Computed values

HSE06 hybrid DFT predicts that N_O point defect close to the interface of amorphous Al₂O₃ on amorphous InGaZnO₄ (d = 0.6 Å from interface 2 into a-InGaZnO₄, first shell 1 Al / 1 Ga / 1 In) (remark: one site in one model; not converged with the cell's size; this method missed its lab check) has an effective Hubbard correlation energy U of the defect at charge 0 of 0.11 eV.
HSE06 hybrid DFT gives H interstitial close to the Ge(001)/HfO₂ interface (0.2 Å into the amorphous HfO2 from interface 1, the upper (001) face of Ge against HfO2, bonded to 1 O at charge +1, bonded to 1 O at charge -1) (remark: one site in one model; includes a wider rearrangement of the stack; the H stays a proton, with its electrons on the stack's own atoms; its depth differs with its charge; this method missed its lab check) an effective Hubbard correlation energy U of the defect at charge 0 of -0.40 eV.
r2SCAN meta-GGA gives Zn_Hf point defect close to the interface of amorphous HfO₂ on amorphous InGaZnO₄ (a-HfO₂ side, 5.5 Å from interface 2, site with 7 O nearest neighbors) (remark: one site in one model; involves a charge at which the stack's own anions bond to each other; the same calculation in HSE06 missed its lab check) an effective Hubbard correlation energy U of the defect at charge -1 of -0.36 eV.
HISS gives V_In near the interface of Al₂O₃ with cation-terminated In₀.₅Ga₀.₅As(001) (at a depth of 0.3 Å in In₀.₅Ga₀.₅As from interface 2 with Al₂O₃, bottom In₀.₅Ga₀.₅As(001) face with cation termination, site with bonds to 2 As and 3 O) (remark: one site in one model; the defect moves or rebonds away from this site; includes a wider rearrangement of the stack; not converged with the cell's size; the same calculation in HSE06 missed its lab check) an effective Hubbard correlation energy U of the defect at charge +1 of 1.47 eV and an effective Hubbard correlation energy U of the defect at charge 0 of -0.83 eV.
HSE06 hybrid DFT gives V_As near the interface of coherently strained In₀.₅Ga₀.₅P on GaAs(001) (d = 2.1 Å from interface 1 into GaAs, NN: 4 Ga) (remark: one site in one model; includes a wider rearrangement of the stack; this method missed its lab check) an effective Hubbard correlation energy U of the defect at charge -1 of 0.59 eV.
HSE06 hybrid DFT predicts that N vacancy close to the GaN(11̄00)/SiO₂ interface (d = 1.7 Å from interface 1 into GaN, NN: 4 Ga) (remark: one site in one model; the defect moves or rebonds away from this site; includes a wider rearrangement of the stack; this method missed its lab check) has an effective Hubbard correlation energy U of the defect at charge 0 of -0.97 eV.
r2SCAN meta-GGA gives N_O point defect close to the interface of amorphous Al₂O₃ on amorphous InGa₃Zn₂O₈ (1.8 Å from interface 1 in a-Al₂O₃, coordinated by 2 Al and 1 Ga) (remark: one site in one model; the same calculation in HSE06 missed its lab check) an effective Hubbard correlation energy U of the defect at charge 0 of 0.77 eV.
HISS predicts that Si on C's site near the interface of nitrided SiO2 on the polar faces of 4H-SiC (5.8 Å into the 4H-SiC from interface 2, the C face, (000-1), of 4H-SiC against nitrided SiO2, at a site bonded to 4 Si) (remark: one site in one model; the same calculation in HSE06 missed its lab check) has an effective Hubbard correlation energy U of the defect at charge +1 of 0.68 eV.
r2SCAN meta-GGA predicts that gallium vacancy near the heterointerface of pseudomorphic Al₀.₅Ga₀.₅N grown on GaN(0001) (3.6 Å inside GaN from its Ga-polar (0001) interface with Al₀.₅Ga₀.₅N (interface 1), bonded to 4 N) (remark: one site in one model; the same calculation in HSE06 missed its lab check) has an effective Hubbard correlation energy U of the defect at charge -1 of 0.40 eV and an effective Hubbard correlation energy U of the defect at charge -2 of 0.41 eV.
HSE06 hybrid DFT gives O_i near the a-La₂O₃/a-SiO₂ interface (a-La₂O₃ side, 3.2 Å from interface 1, nearest neighbors 4 La and 1 O (q = +2), 4 La (q = -2)) (remark: one site in one model; includes a wider rearrangement of the stack; the defect moves or rebonds away from this site; not converged with the cell's size; this method missed its lab check) an effective Hubbard correlation energy U of the defect at charge +1 of -1.03 eV.
r2SCAN meta-GGA predicts that O_i near the a-HfO₂/a-InGa₃Zn₂O₈ interface (a-HfO₂ side, 3.4 Å from interface 2, nearest neighbors 2 Hf and 1 O (q = +2), 3 Hf (q = -2)) (remark: one site in one model; the defect moves or rebonds away from this site; its depth differs with its charge; the same calculation in HSE06 missed its lab check) has an effective Hubbard correlation energy U of the defect at charge -1 of -0.23 eV.
HSE06 hybrid DFT predicts that an As-vacancy defect close to the HfO₂-on-GaAs(001) interface (GaAs termination: Ga) (interface 1, upper (001) surface of GaAs, cation-terminated, adjoining HfO₂: site 4.7 Å within GaAs, bonded to 4 Ga) (remark: one site in one model; the defect moves or rebonds away from this site; not converged with the cell's size; this method missed its lab check) has an effective Hubbard correlation energy U of the defect at charge -1 of 0.58 eV and an effective Hubbard correlation energy U of the defect at charge -2 of -0.42 eV.
r2SCAN meta-GGA gives N_O point defect close to the interface of amorphous SiO₂ on amorphous InGaZnO₄ (d = 2.5 Å from interface 1 into a-InGaZnO₄, first shell 1 Ga / 1 In / 1 Zn) (remark: one site in one model; a nearby site is lower; a lower state of another sort isn't counted; includes a wider rearrangement of the stack; not converged with the cell's size; the same calculation in HSE06 missed its lab check) an effective Hubbard correlation energy U of the defect at charge +2 of 1.08 eV.
r2SCAN meta-GGA gives a silicon vacancy near the interface between SiO₂ and Si₀.₅Ge₀.₅(001) strained to the Si lattice (4.9 Å from interface 1 on the Si₀.₅Ge₀.₅ side, at a site with 2 Ge and 2 Si nearest neighbours) (remark: one site in one model; a nearby site is lower; a lower state of another sort isn't counted; a broken-symmetry spin state; the same calculation in HSE06 missed its lab check) an effective Hubbard correlation energy U of the defect at charge 0 of 0.41 eV and an effective Hubbard correlation energy U of the defect at charge -1 of 0.35 eV.
HSE06 hybrid DFT predicts that O interstitial in 2:1:2 (In:Ga:Zn) amorphous In-Ga-Zn oxide (at a site where it rests at charge 0 as a peroxide ion, with O bonded to Zn at 2.10 Å, In at 2.20 Å, In at 2.23 Å, and O bonded to In at 2.30 Å, In at 2.41 Å, In at 2.44 Å) (remark: a learned potential made the glass; not checked against measurements, and a related check on crystals missed; a single hole may be bound too weakly; one site in one model) has an effective U of the defect of -1.15 eV.
r2SCAN meta-GGA predicts that interstitial O near the interface of SiO₂ on Si₀.₇₅Ge₀.₂₅(001) strained to Si (d = 3.7 Å into a-SiO₂ (interface 2), coordination 1 O + 1 Si for charge 0 and 2 Si for charge -2) (remark: one site in one model; the defect moves or rebonds away from this site; its depth differs with its charge; the same calculation in HSE06 missed its lab check) has an effective Hubbard correlation energy U of the defect at charge -1 of 0.88 eV.
HSE06 hybrid DFT gives H interstitial close to the Ge(001)/Al₂O₃ interface (7.0 Å into the Ge from interface 2 (lower Ge(001) face against Al₂O₃), q=+1 bonding 2 Ge, q=-1 bonding 1 Ge) (remark: one site in one model; this method missed its lab check) an effective Hubbard correlation energy U of the defect at charge 0 of -0.47 eV.